Computed values

With r²SCAN, we obtain for CaTi2Te5 in P-1 a mass density of 5.34 g/cm3, an E$_{compound}$ − E$_{competing}$ phases of 41 meV/atom, an E$_{coh}$ per atom of 3.91 eV/atom and a DOS at E$_{F}$ of 0.23 per eV per atom.